## amorphous InGaZnO4 of low density (5.53 g/cm³), O atom (bonded to 3 In and 1 Zn; 2.66 Å from the defect) at an O vacancy (charge 0; the missing O was bonded to 3 In and 1 Zn; nearest metals In at 1.7 Å, Zn at 2.0 Å, In at 2.5 Å, In at 2.9 Å and In at 2.9 Å)
DFT (r2SCAN) results
remark: not checked against measurements; a learned potential made the glass; with the core hole its sign may differ
initial-state contribution to the O 1s binding energy shift from the average over O atoms in the defect-free film: 0.31 eV
ΔEB(O 1s, initial state) with respect to the same site in the defect-free cell: 0.06 eV

## amorphous In-Ga-Zn oxide (In:Ga:Zn = 1:2:1), O atom (bonded to 2 In and 1 Ga; 2.78 Å from the defect) at an O vacancy holding one H (charge +1; as H on metal; the missing O was bonded to 1 In, 2 Ga and 1 Zn; nearest metals Ga at 1.8 Å, In at 2.0 Å, Ga at 2.5 Å, Zn at 2.6 Å and Ga at 3.7 Å)
DFT (r2SCAN) results
remark: not checked against measurements; a learned potential made the glass; without the cell's charged background, about 0.2 eV higher per unit of positive charge; with the core hole its sign may differ
initial-state contribution to the O 1s binding energy shift from the average over O atoms in the defect-free film: -0.30 eV
ΔEB(O 1s, initial state) with respect to the same site in the defect-free cell: 0.03 eV